| Compound | Symmetry | System | Method | Result |
|---|---|---|---|---|
| TiCrN2 | P2/m | shear strain of +4.5% between the [001] and [010] directions | PBEsol | average nearest-neighbour interatomic distance 2.008 Å; d_min(Ti–first shell) 2.015 Å; largest Ti–ligand distance in the first coordination shell 2.147 Å |
| MnO | P42/mmc | same cell size and shape as CuO | PBE | average nearest-neighbour interatomic distance 1.966 Å; mean bond length between the Mn site and its 4 nearest neighbours 1.966 Å |
| MgCr2O4 | Cmc21 | ε = +1% along [001], all other strain components zero | PBE | average nearest-neighbour interatomic distance 2.000 Å; d_min(O–first shell) 1.980 Å; largest O–ligand distance in the first coordination shell 2.278 Å |
| ZrTiSe4 | P-3m1 | same cell size and shape as ZrTiS4 | PBE+D3(BJ) | average nearest-neighbour interatomic distance 2.577 Å; mean bond length between the Se site and its 3 nearest neighbours 2.577 Å |
| BaCoSO | Cmcm | +2.25% uniaxial strain along [010], other dimensions held | PBEsol | average nearest-neighbour interatomic distance 2.238 Å; d_min(S–first shell) 2.279 Å; largest S–ligand distance in the first coordination shell 2.279 Å |
| ZrWSi4 | Amm2 | on the lattice of TiWSi4 | PBE | average nearest-neighbour interatomic distance 2.559 Å; mean bond length between the Zr site and its 10 nearest neighbours 2.713 Å |
| InAlPBi | R3m | under biaxial strain of -4.5% in the (0001) plane, other dimensions fixed | PBEsol | average nearest-neighbour interatomic distance 2.444 Å; d_min(P–first shell) 2.322 Å; largest P–ligand distance in the first coordination shell 2.519 Å |
| MgCrO3 | Pm-3m | same cell size and shape as MgVO3 | PBE | average nearest-neighbour interatomic distance 2.028 Å; mean bond length between the Cr site and its 6 nearest neighbours 1.873 Å |
| KBaFe4As4 | C2/m | under biaxial strain of +2.25% in the (100) plane, other dimensions fixed | PBEsol | average nearest-neighbour interatomic distance 2.530 Å; d_min(As–first shell) 2.305 Å; largest As–ligand distance in the first coordination shell 2.351 Å |
| ZnSnAsSb | R3m | ε = +2% along [1-100], all other strain components zero | PBEsol | average nearest-neighbour interatomic distance 2.596 Å; d_min(As–first shell) 2.502 Å; largest As–ligand distance in the first coordination shell 2.598 Å |
| BaSc2ZrO6 | P4/mmm | on the lattice of BaAl2ZrO6 | r²SCAN | average nearest-neighbour interatomic distance 2.010 Å; mean bond length between the Sc site and its 6 nearest neighbours 1.894 Å |
| TiCu | P-6m2 | -2.4% biaxial strain in the (0001) plane, other dimensions held | PBEsol | average nearest-neighbour interatomic distance 2.591 Å; d_min(Cu–first shell) 2.591 Å; largest Cu–ligand distance in the first coordination shell 2.713 Å |
| Nb2W5 | C2/m | under biaxial strain of -1.5% in the (010) plane, other dimensions fixed | PBEsol | average nearest-neighbour interatomic distance 2.707 Å; d_min(Nb–first shell) 2.715 Å; largest Nb–ligand distance in the first coordination shell 2.750 Å |
| MoCo | R-3m | on the lattice of MoRu | PBE | average nearest-neighbour interatomic distance 2.758 Å; mean bond length between the Co site and its 12 nearest neighbours 2.758 Å |
| LiO4Br | - | free-standing 2D crystal, same cell size and shape as LiO4I | PBEsol | average nearest-neighbour interatomic distance 1.717 Å; z_max − z_min of the atomic positions 1.872 Å; mean bond length between the Br site and its 4 nearest neighbours 1.642 Å |
| HgInO2 | P4mm | same cell size and shape as AuInO2 | PBE+D3(BJ) | average nearest-neighbour interatomic distance 2.202 Å; mean bond length between the Hg site and its 4 nearest neighbours 2.364 Å |
| Y2S3 | - | free-standing 2D crystal | PBE | average nearest-neighbour interatomic distance 2.686 Å; z_max − z_min of the atomic positions 6.040 Å; unit cell dimension a 4.019 Å; mean distance between the S site and its first-shell neighbors 2.779 Å |
| ScInAlN3 | Imm2 | ε = -1.5% along [100], all other strain components zero | PBE | average nearest-neighbour interatomic distance 2.124 Å; d_min(Sc–first shell) 2.140 Å; largest Sc–ligand distance in the first coordination shell 2.311 Å |
| wurtzite AlAs | P63mc | same cell size and shape as GaAs | r²SCAN | average nearest-neighbour interatomic distance 2.451 Å; mean bond length between the Al site and its 4 nearest neighbours 2.454 Å |
| MgCdZn2Si2O8 | C2 | under biaxial strain of -1.5% in the (010) plane, other dimensions fixed | r²SCAN | average nearest-neighbour interatomic distance 1.732 Å; d_min(Cd–first shell) 2.118 Å; largest Cd–ligand distance in the first coordination shell 2.131 Å |
| TaNbVC2 | R3m | ε = +2.25% along [0001], all other strain components zero | r²SCAN | average nearest-neighbour interatomic distance 2.156 Å; d_min(Ta–first shell) 2.154 Å; largest Ta–ligand distance in the first coordination shell 2.154 Å |
| Hf2Ti3NbN6 | C2/m | under biaxial strain of +2% in the (001) plane, other dimensions fixed | r²SCAN | average nearest-neighbour interatomic distance 2.174 Å; d_min(Hf–first shell) 2.153 Å; largest Hf–ligand distance in the first coordination shell 2.250 Å |
| ScYN2 | P4/mmm | same cell size and shape as ScInN2 | PBE | average nearest-neighbour interatomic distance 2.302 Å; mean bond length between the Y site and its 6 nearest neighbours 2.311 Å |
| In3GaP4 | Cm | same cell size and shape as In3GaAs4 | PBE | average nearest-neighbour interatomic distance 2.582 Å; mean bond length between the P site and its 4 nearest neighbours 2.634 Å |
| CoFe | P-6m2 | under biaxial strain of -1.5% in the (0001) plane, other dimensions fixed | PBE | average nearest-neighbour interatomic distance 2.462 Å; d_min(Fe–first shell) 2.462 Å; largest Fe–ligand distance in the first coordination shell 2.536 Å |
| Ge3SiO8 | P2/m | under biaxial strain of +2.4% in the (010) plane, other dimensions fixed | PBEsol | average nearest-neighbour interatomic distance 1.864 Å; d_min(O–first shell) 1.832 Å; largest O–ligand distance in the first coordination shell 1.993 Å |
| WMoO4 | Pnc2 | on the lattice of WTiO4 | PBEsol | average nearest-neighbour interatomic distance 1.982 Å; mean bond length between the Mo site and its 6 nearest neighbours 2.021 Å |
| SrSnO3 | Pm-3m | on the lattice of SrRuO3 | PBEsol | average nearest-neighbour interatomic distance 2.114 Å; mean bond length between the Sn site and its 6 nearest neighbours 1.953 Å |
| Ga2TeSe | P3m1 | - | r2SCAN+D3(BJ) | average nearest-neighbour interatomic distance 2.496 Å; unit cell dimension a 3.921 Å; cell parameter along the c axis 16.41 Å; mean bond length between the Ga site and its 4 nearest neighbours 2.530 Å |
| Sr2Zr2Se3Te3 | Amm2 | same cell size and shape as Ba2Zr2Se3Te3 | PBEsol | average nearest-neighbour interatomic distance 2.852 Å; mean bond length between the Sr site and its 12 nearest neighbours 3.745 Å |
| W3MoSe4Te4 | Pm | shear strain of +1.2% between the [001] and [010] directions | r2SCAN+rVV10 | average nearest-neighbour interatomic distance 2.611 Å; d_min(Te–first shell) 2.690 Å; largest Te–ligand distance in the first coordination shell 2.819 Å |
| MnFeTe2 | - | sheet, +1% uniaxial strain in its plane, at right angles to a shortest lattice vector | PBEsol | average nearest-neighbour interatomic distance 2.544 Å; z_max − z_min of the atomic positions 3.623 Å; d_min(Fe–first shell) 2.540 Å; largest Fe–ligand distance in the first coordination shell 2.555 Å; lateral strain ε_lat (in-plane) -1.010 % |